Simulation summary

AM05 run on ordered Si0.75Ge0.25C in P-43m finished: energy of mixing from SiC and GeC in the F-43m structure = 5.755 meV/atom